[r2SCAN+D4] C14H10Ga2Cl4O4 (P-1): volume = 13 Å³/atom
[TASK] lanthanum(III) fluoride (P63/mmc): median energy of the optical transitions = 14.03 eV
[r2SCAN0] ordered AgBr0.5I0.5 (P4/mmm): volume = 27 Å³/atom
[DFT-PBEsol] Zr5Mo2 (I4/mmm) (remark: without LO-TO splitting): highest zone-center phonon frequency = 261 cm-1
[WC] CoPt3GeSi3 (Pm), -2.4% biaxial strain in the (010) plane, other dimensions held: theoretical band gap = 0.0 eV
[DFT-PBEsol] Fe5Si7 (I4mm), -3% biaxial strain in the (001) plane: strain normal to the (001) plane = 3.667 %
[MACE-MPA-0 (machine-learned potential)] CuPd4Se (C2/m) (remark: without LO-TO splitting): highest zone-center phonon frequency = 178 cm-1
[DFT-HSE06] Zr2Ir3CuSi4 (P-4m2), +2% biaxial strain in the (001) plane: density of states within about 0.2 eV of the Fermi level = 0.375 states/eV per atom, mean in-plane stress, positive in tension = 2.941 GPa